Computed values

Q: What does PBE0 give for PbBi2TiO6 (R3) (+2% biaxial strain in the (0001) plane)?
A: The computed bandgap is 3.61 eV.

Q: What does DFT-PBE give for monoclinic SnMgSi$_{2}$O$_{7}$ (No. 5)?
A: The computed bandgap is 3.35 eV.

Task: estimate the PBE0 result for normal spinel magnesium orthotitanate.
Answer: computed bandgap 6.95 eV

Task: estimate the DFT-PBE result for Sc5Al2As7 (C2/m).
Answer: computed bandgap 0.00 eV

Q: What does WC give for tetragonal Zr$_{2}$TiHfO$_{8}$ (No. 121) (uniaxial strain ε = +1.5% along [001])?
A: The computed bandgap is 3.46 eV.

Task: estimate the DFT-r2SCAN result for monoclinic potassium hexachlorostannate (+1.6% equibiaxial strain in (010)).
Answer: computed bandgap 3.42 eV

Task: estimate the HSE06@PBE result for tetragonal Ga$_{4}$SbAs$_{2}$P (No. 111).
Answer: computed bandgap 0.82 eV

Task: estimate the LAK result for 6H-zinc sulphide.
Answer: computed bandgap 3.09 eV
In experiments on it, the band gap is 3.84 eV (6H).